compound  symmetry  system  experimental value  method  result
PtIrLa3(0 0 1) slab  C2/m  9.4 Å film  -  GGA-PBEsol  work function 2.65 eV
Ni4Pd2Co  R3m  -  -  r²SCAN  density of states within about 0.4 eV of the Fermi level 0.992 states/eV per atom; spin polarisation near the Fermi level -69.93 %; largest spin moment on one atom 2.011 μB
B1 aluminum nitride  -  -  AlN (P63mc): shear modulus = 128 GPa (isotropic average), Young's modulus = 340 GPa, Poisson's ratio = 0.24 (ceramic)  HSE  shear modulus (Hill average) 240.4 GPa; Young's modulus (Hill average) 561.1 GPa; elastic constant C11 476.9 GPa; elastic constant C12 182.6 GPa; elastic constant C44 334.2 GPa; Poisson's ratio (Hill average) 0.167
AlTi3O(1 1 0) slab  Cmcm  11.6 Å film  -  HSE  work function 3.44 eV